A P substitutional on Te (P_Te) (next to 1 Cd and 3 Zn) in Zn2Cd2S3Te in P3m1 (substitution level 1/6) was studied in vdW-DF (remark: doubtful: it includes the strain energy of another functional's geometry), where its substitution energy equals 0.65 eV.

Within HSE06+D3(BJ), an ultrathin sheet of VTi2HfSe8 in P2/m (2-layer) is found to have a magnetic moment of 0.14 Bohr magnetons per atom.

A neutral Pt interstitial in TiSnPtS6 in Cm (27-atom cell, from the pure elements) was studied in rVV10, where its formation energy E_f equals 0.94 eV.

CoSi in R-3m was studied in GGA-PBEsol, where its DOS within ~0.4 eV of EF equals 0.700 states/eV per atom, its spin polarisation of the electronic states near the Fermi level equals -34.53 %, its elastic modulus C11 equals 291.8 GPa, its elastic modulus C12 equals 210.7 GPa, its elastic modulus C13 equals 172.9 GPa and its elastic modulus C33 equals 319.8 GPa.

The (100) surface of YTaN2O in Pnma (8.5 Å film) was studied in GGA-PBEsol, where its surface energy per unit area equals 1.76 J m-2.

Within optB88-vdW, PdIn in Pm-3m is found to have a computed band gap of 0.00 eV. Measurements on PdIn (Pm-3m) find a band gap of 0 eV (B2, a metal, no gap).

Within LAK, a sheet of CrS2 in R3m (3 layers) is found to have an electron band mass of 0.86 mₑ.

The (110) face of Ag5Au in P4/mmm (4.1-Å-thick slab) was studied in r²SCAN, where its surface energy per unit area equals 1.05 J m-2.

Within HLE17, the (11-20) face of Al2Cu2Ag3 in R3m (7.0-Å-thick slab) is found to have a DOS within ~0.2 eV of EF of 0.312 states/eV per atom.

RhMgSi2 in Cmcm was studied in v2-sregTM, where its DOS within ~0.2 eV of EF equals 0.289 states/eV per atom.

Within HSE, a neutral La interstitial (La_i) in Ga3FeLa3Ge2 in P31m (27 atoms/cell) is found to have a DOS within ~0.4 eV of EF of 0.372 states/eV per atom.

Within GGA-PBEsol, K4Si2As3P in Cm is found to have a bulk elastic modulus of 24 GPa.